rev-vdW-DF2 predicts that NaMgCuSe2 (space group P2/c) (remark: doubtful) has a harmonic mean of the directional hole effective masses of 0.888 mₑ.
DFT-LDA predicts that MgPbC4N4S4 (space group I-4) (remark: doubtful: it relaxed to a cell whose proportions differ from the given one's by over 8%) has a harmonic mean of the directional hole effective masses of 1.188 mₑ.
GGA-PBEsol predicts that Cs2MgICl3 (space group Immm) has a harmonic mean of the directional hole effective masses of 1.211 mₑ and a highest Γ-point phonon frequency of the simulation cell of 257.1 cm⁻¹.
GGA-PBEsol gives Cs2SnCd2Te4 (space group C2/m) a harmonic mean of the directional hole effective masses of 0.786 mₑ, an isotropic shear modulus μ (Hill approximation) of 12.26 GPa, a polycrystalline Young's modulus (Hill) of 30.86 GPa, a ν_VRH of 0.259 and an isotropic aggregate VP of 2.591 km/s.
HSE predicts that Zn2SnTe2Se2 (space group P2) has a harmonic mean of the directional hole effective masses of 0.261 mₑ and a ΔE_mix vs. P-42m Zn2SnSe4 and P-42m Zn2SnTe4 of 15.92 meV atom⁻¹.
optB86b-vdW+U gives BaV2PdO8 (space group P-3) a harmonic mean of the directional hole effective masses of 2.366 mₑ.
PBEsol+D3(BJ) predicts that ordered Mg0.5Hg0.5Se0.75S0.25 (space group Pm) (remark: doubtful) has a harmonic mean of the directional hole effective masses of 0.562 mₑ.
r²SCAN predicts that Sc2SbAsSe6 (space group Pm) has a harmonic mean of the directional hole effective masses of 0.454 mₑ, an isotropic shear modulus μ (Hill approximation) of 14.37 GPa, a polycrystalline Young's modulus (Hill) of 36.69 GPa, a highest Γ-point phonon frequency of the simulation cell of 281.4 cm⁻¹, a ΔE_mix vs. P21/m ScAsSe3 and P21/m ScSbSe3 of 6.174 meV atom⁻¹ and a ν_VRH of 0.277.
GGA-PBEsol predicts that ordered Al2Sn0.5Si0.5Te (space group I-4) has a harmonic mean of the directional hole effective masses of 0.211 mₑ, an isotropic shear modulus μ (Hill approximation) of 25.84 GPa, a polycrystalline Young's modulus (Hill) of 66.25 GPa, an elastic constant C11 of 73.53 GPa and an elastic constant C12 of 39.83 GPa.
r²SCAN gives Na5HBr3F (space group Cm) (remark: doubtful) a harmonic mean of the directional hole effective masses of 4.190 mₑ.
r²SCAN gives Cs2ScInI4Br2 (space group P-1) (remark: doubtful) a harmonic mean of the directional hole effective masses of 0.643 mₑ.
r²SCAN predicts that Be4IrIn (space group F-43m) (remark: doubtful: the gap is so narrow that the bands may be inverted) has a harmonic mean of the directional hole effective masses of 0.195 mₑ.
optPBE-vdW gives CaYCuSe3 (space group Cmcm) a harmonic mean of the directional hole effective masses of 0.580 mₑ.
rMGGAC predicts that NaAlS2 (space group I-4m2) has a harmonic mean of the directional hole effective masses of 1.033 mₑ.
GGA-PBEsol predicts that PbSn4O9 (space group C2) has a harmonic mean of the directional hole effective masses of 1.847 mₑ.
r²SCAN gives Pb3ZnSn2S6 (space group C2/m) a harmonic mean of the directional hole effective masses of 0.157 mₑ.
GGA-PBEsol gives Be2Zn5S4Se3 (space group R3m) a harmonic mean of the directional hole effective masses of 0.399 mₑ, an isotropic shear modulus μ (Hill approximation) of 35.37 GPa, a polycrystalline Young's modulus (Hill) of 91.81 GPa, an elastic constant C11 of 122.5 GPa and an elastic constant C12 of 53.45 GPa.
r2SCAN+rVV10 predicts that Sn2Sb2STe4 (space group P-3m1) (remark: doubtful: the gap is so narrow that the bands may be inverted) has a harmonic mean of the directional hole effective masses of 0.079 mₑ.
EV93 predicts that Li3HF2 (space group Immm) (remark: doubtful) has a harmonic mean of the directional hole effective masses of 1.633 mₑ.
r²SCAN predicts that ordered Al0.5Ga1.5Se3 (space group Cm) has a harmonic mean of the directional hole effective masses of 0.511 mₑ, a highest Γ-point phonon frequency of the simulation cell of 413.9 cm⁻¹ and a ΔE_mix vs. I41md Ga2Se3 and I41md Al2Se3 of 1.497 meV atom⁻¹.
r²SCAN predicts that Fr2AsOCl5 (space group I4mm) (remark: doubtful) has a harmonic mean of the directional hole effective masses of 9.061 mₑ.
GGA-PBEsol predicts that K2CaZrS4 (space group P2/m) has a harmonic mean of the directional hole effective masses of 0.548 mₑ, an isotropic shear modulus μ (Hill approximation) of 29.37 GPa, a polycrystalline Young's modulus (Hill) of 72.59 GPa, a ν_VRH of 0.236 and an isotropic aggregate VP of 5.396 km/s.
r²SCAN predicts that CsNa2Sb (space group R3m) has a harmonic mean of the directional hole effective masses of 0.564 mₑ.
TM predicts that Tl2Na2TiTe4 (space group C222) (remark: doubtful) has a harmonic mean of the directional hole effective masses of 1.242 mₑ.
DFT-LDA predicts that RbLaSeTe (space group R3m) has a harmonic mean of the directional hole effective masses of 0.520 mₑ.
r²SCAN predicts that Cs2TaSBr5 (space group I4mm) (remark: doubtful) has a harmonic mean of the directional hole effective masses of 1.557 mₑ.
GGA-PBEsol predicts that Ca3Nb2O8 (space group C2/m) has a harmonic mean of the directional hole effective masses of 1.690 mₑ, an isotropic shear modulus μ (Hill approximation) of 39.28 GPa, a polycrystalline Young's modulus (Hill) of 102.8 GPa, a ν_VRH of 0.309 and an isotropic aggregate VP of 6.151 km/s.
TM gives Ag2PbSiTe4 (space group I-42m) a harmonic mean of the directional hole effective masses of 0.354 mₑ.
MS2 gives CaAg2Te2 (space group P-3m1) a harmonic mean of the directional hole effective masses of 0.260 mₑ.
GGA-PBEsol predicts that KRhTe2 (space group P-3m1) has a harmonic mean of the directional hole effective masses of 0.589 mₑ, an isotropic shear modulus μ (Hill approximation) of 25.35 GPa, a polycrystalline Young's modulus (Hill) of 64.29 GPa, an elastic constant C11 of 97.28 GPa and an elastic constant C12 of 34.20 GPa.
GGA-PBEsol predicts that ordered Rb0.25K0.75BrF (space group Amm2) has a harmonic mean of the directional hole effective masses of 1.936 mₑ, an isotropic shear modulus μ (Hill approximation) of 7.57 GPa, a polycrystalline Young's modulus (Hill) of 20.43 GPa, a highest Γ-point phonon frequency of the simulation cell of 306.2 cm⁻¹, a ΔE_mix vs. I4/mmm KBrF and I4/mmm RbBrF of 3.445 meV atom⁻¹ and a ν_VRH of 0.350.
GGA-PBEsol gives CdAl2Te2Se2 (space group C2) a harmonic mean of the directional hole effective masses of 0.313 mₑ, an isotropic shear modulus μ (Hill approximation) of 18.42 GPa, a polycrystalline Young's modulus (Hill) of 46.74 GPa, a ν_VRH of 0.268 and an isotropic aggregate VP of 3.474 km/s.